Within r2SCAN meta-GGA, Si at the symmetric Σ11 (113)[1$\bar{1}$0] tilt GB in face-centered cubic Al (substitutional (Al replaced), solute loading 1.08 atoms per nm²) is found to have a nearest-neighbour Si–Al spacing (minimum) of 2.61 angstrom and a grain boundary expansion relative to the clean boundary, measured along the boundary normal of -0.02 angstrom.
the Σ5 (210) symmetric tilt grain boundary about the [001] axis in L12 Al$_3$Sc, with Si substituting for Sc (with 0.89 solute atoms per square nanometre) was studied in r2SCAN meta-GGA, where its nearest-neighbour Si–Al spacing (minimum) equals 2.56 angstrom, its nearest-neighbour Si–Sc spacing (minimum) equals 2.77 angstrom and its grain boundary expansion relative to the clean boundary, measured along the boundary normal equals 0.03 angstrom.
Within r2SCAN meta-GGA, an ordered alloy with Al on 1 of 16 Si sites in Si (Fd-3m) (neutral Si15Al cell of symmetry F-43m, in shear on (111) along [11-2], other stresses relaxed) is found to have a shortest Si–Al bond length at peak stress among bonds present in the unstrained crystal of 2.41 angstrom, a max. Si-Al interatomic distance at max. stress (zero-strain neighbor list) of 2.51 angstrom, a minimum Si–Si distance at maximum stress among atoms that are neighbors in the unstrained crystal of 2.29 angstrom and a longest Si–Si bond length at peak stress (bonds as defined in the unstrained crystal) of 2.44 angstrom.